Computed values

| Compound | System | Functional | Remark | Defect level (+3/+1) above E$_V$ of a-Al$_2$O$_3$ [eV] |
|---|---|---|---|---|
| an O vacancy with added H near the interface of amorphous Al2O3 on amorphous SiO2 | 2.1 Å into the amorphous Al2O3 from interface 1 | r²SCAN | one site in one model; the passivant doesn't stay bonded at the defect; an unsure charge correction; its depth differs with its charge; the same calculation in HSE06 missed its lab check | 1.34 |